DFT results

With r2SCAN-D4//ωB97X-D3(BJ), we obtain for the gas-phase dissociative electron attachment e⁻ + SeCl(OEt) → Se(OEt) + Cl⁻ (remark: not checked against measurements) a thermochemical threshold at 0 K of -0.88 eV.

With B2GP-PLYP-D3(BJ)//ωB97X-D3(BJ), we obtain for gaseous Co(CO)(NO)(NCMe) (name: (acetonitrile)(carbonyl)(nitrosyl)cobalt) (remark: not checked against measurements; an electronic state is unsure) a first vertical ionization energy of 7.25 eV and an IP_ad of 7.11 eV.

With optB88-vdW//r2SCAN+rVV10, we obtain for the reaction TiCl4 → TiCl4* (between the inhibitors) at a full inhibitor layer of butanethiol (bound by BuSH → C4H9S* + ½ H2; 5.7 per nm²), less one molecule per cell, on bare Ru(0001) (1.57 nm² cell) (remark: not checked against measurements; the adsorbed precursor is ionized, so this holds only at about one per cell; the inhibitors move aside, over an unknown barrier; the top may be a constrained point on the way into the layer) an ETS − EIS, with the adsorbed state as initial state (IS) of 0.71 eV.

Calculations on the Cl-transfer step from adsorbed SiH2Cl2 to the Mo(110) surface, SiH2Cl2* → SiH2Cl* + Cl* with optB88-vdW//rev-vdW-DF2 (remark: the same calculation in rev-vdW-DF2 missed its lab check; it probably has a faster way to split) yield a forward barrier Ea,fwd, referenced to the adsorbed reactant of 0.01 eV and an apparent activation energy relative to the gas-phase reactant of -2.42 eV.

With hybrid DFT (HSE06), we obtain for V_O defect in amorphous In-Ga-Zn oxide, In/Ga/Zn = 3/1/1 (averaged over 6 sites whose O site has 2 In and 2 Zn neighbours) (remark: a learned potential made the glass; probably too shallow; leaves out levels buried in the valence band; some of its traps are shallow in r2SCAN, and may ionise in a larger cell) a filled KS defect level referenced to the conduction-band minimum, charge 0 of -0.88 eV.

Calculations on diffusion of the Ni vacancy along the (011) twin boundary in MnP-type NiSi with RPBE (remark: not checked against measurements) yield a segregation energy referenced to the identical defect in bulk NiSi (negative values favor segregation) of -0.22 eV.

With HSE06 on r2SCAN geometries, we obtain for an H atom (neighbours Ga at 1.56 Å (which has 3 O); nearest O at 2.40 and 2.61 Å) at interstitial H (charge -1; as H on metal; nearest metals Ga at 1.6 Å, Ga at 2.5 Å, In at 2.7 Å, Ga at 2.9 Å and Ga at 3.4 Å) in a-InGaZnO (In:Ga:Zn = 1:4:1) (remark: such values missed their lab check, which had only other elements; a learned potential made the glass; usually not the lowest form at this charge) a ²H QCC (C_Q) of 0.081 MHz and a ηQ of 0.07.

Calculations on Re on Mo's site beside an adatom of H in free-standing monolayer 2H-MoSe2 with hybrid DFT (HSE06) (remark: the same atoms are lower as another defect; a hybrid suits the metal reservoir poorly; not checked against measurements) yield a formation energy when neutral (from hcp Re, H2 gas and bcc Mo) of 2.81 eV.

Calculations on the reaction Mo(NH3)F6* → MoF6* + NH3* on Mo/N-terminated β-Mo2N(001) with r2SCAN+rVV10//rev-vdW-DF2 (remark: the same calculation in rev-vdW-DF2 missed its lab check; may include the slab's own magnetism) yield a forward barrier Ea,fwd, referenced to the adsorbed reactant of 1.13 eV.

Calculations on gaseous BHBr2⁻ (doublet, anion of: dibromoborane) with ωB97X-D3(BJ) yield a d(B–H) of 1.200 Å, a r(B-Br) (center to ligand) of 2.027 Å, an angle subtended at B by two Br atoms of 112 deg and an angle between the B–Br and B–H bonds of 112 deg.

With RPBE on rescaled r2SCAN geometries, we obtain for interstitial O in Nb (Im-3m) (under 1 bar of O2, if no compound forms) (remark: the same calculation in r2SCAN missed its lab check on heats of solution; beyond the dilute limit, so only a formal value) a log10 of the oxygen solubility (atoms per host atom) at 100 °C of 41.5, a log10 of the oxygen solubility (atoms per host atom) at 400 °C of 21.2 and a log10 of the oxygen solubility (atoms per host atom) at 800 °C of 11.8.

Calculations on the reaction SiPh(OMe)3 → SiPh(OMe)2* + OMe* (SiPh(OMe)3 = trimethoxy(phenyl)silane) on a-HfO2 with an OH site density of 6.7 sites/nm² (surface cell area 1.19 nm², p = 10 Pa) with transition-state theory on optB88-vdW//r2SCAN+rVV10 (remark: r2SCAN+rVV10 missed its lab check on sticking probabilities; a lower path may exist; a proton moves first, over the path's highest saddle; includes a surface proton's move; one patch of a glass that a learned potential made; other bonds change too) yield a base-10 logarithm of the unimolecular rate constant from the adsorbed state in s⁻¹ at 250 °C of 12.7.

Calculations on the reaction [C2H5O]* + Ru(tmm)(CO)3 → [C2H5O]Ru(tmm)(CO)2* + CO (Ru(tmm)(CO)3 = tricarbonyl(trimethylenemethane)ruthenium) at a full inhibitor layer of ethanol (bound by EtOH + OH* → C2H5O* + H2O; 5.6 per nm²), less one molecule per cell, on Cu2O(100) surface bearing 5.6 bridging OH groups per nm², representing the native oxide of copper (1.43 nm² periodic slab model) with optB88-vdW//r2SCAN+rVV10 (remark: not checked against measurements; a higher saddle may lie on the way; a surface atom is drawn up, over an unknown barrier; an unconfirmed saddle) yield a ΔE‡ relative to the separated reactants of 2.17 eV and an ETS − EIS, with the adsorbed state as initial state (IS) of 2.96 eV.

Calculations on a complex of substitutional Cu on the Zn site and a Zn-site vacancy in wurtzite zinc oxide (P63mc) (charge -1, spin 1, about Cs symmetry, nucleus: O with 1 Cu at 1.82 Å and 2 Zn at 1.94 Å, 1.82 Å from the atom with the most spin) with hybrid DFT (HSE06) yield an integrated p spin density inside the atomic PAW sphere of 0.352 electrons.

With r2SCAN+rVV10, we obtain for the reaction O-H* + Ru(cymene)(chd) → O-Ru(cymene)(chd·H)* (Ru(cymene)(chd) = (1,3-cyclohexadiene)(p-cymene)ruthenium) at a full inhibitor layer of (dimethylamino)trimethylsilane (bound by SiMe3(NMe2) + H* → SiC3H9* + C2H7N; 2.8 per nm²), less one molecule per cell, on a-SiO2 with an OH site density of 4.1 sites/nm² (1.45 nm² periodic slab model) (remark: an unconfirmed saddle; one patch of a glass that a learned potential made; the slab has a lower form) a Bader charge of the reacting O atom at the transition state of -1.58 e, a Bader charge of the reacting H atom at the transition state of 0.07 e, a Bader charge of the reacting Ru atom at the transition state of 0.82 e and a Bader charge of the reacting C atom at the transition state of -0.01 e.

With RPBE//r2SCAN+rVV10, we obtain for the reaction Zr* + F* + SiI4(g) → ZrI* + SiFI3(g) at a top Zr atom (originally bonded to 6 F) on beta-ZrF4 (-111) (in-plane supercell area: 1.80 nm2) (remark: not checked against measurements) a ΔE of ligand uptake of 0.04 eV.